Simulation summary

We ran HSE06 hybrid DFT on Cu(NH3)2CO3 (space group P21/c) and found that its theoretical Eg^dir is 3.89 eV.
When triclinic C9H13AgBr2N4S (space group P-1, #2) is calculated with HSE06 hybrid DFT, the theoretical Eg^dir is 4.17 eV and the theoretical electronic band gap Eg with SOC included is 4.13 eV.
We ran HSE06 hybrid DFT on Y6FeBr10 (space group P-1) and found that its theoretical Eg^dir is 0.71 eV.
We ran HSE06 hybrid DFT on elpasolite Cs2NaCeF6 and found that its theoretical Eg^dir is 4.49 eV.